compound; case; functional; remark; nuclear quadrupole coupling constant C_Q of ¹⁷O [MHz]
a-InGaZnO₄; "O atom (bonded to 3 Ga; 3.64 Å from the defect) at interstitial H (charge -1; as a hydroxyl; nearest metals Ga at 2.3 Å, In at 2.8 Å, In at 2.9 Å, In at 3.2 Å and In at 3.3 Å)"; LAK on r²SCAN geometries; "such values missed their lab check; a learned potential made the glass; it may ionize in a larger cell; metals trap two of the electrons, and in HSE06 such forms are almost never as stable as charge +1"; 3.60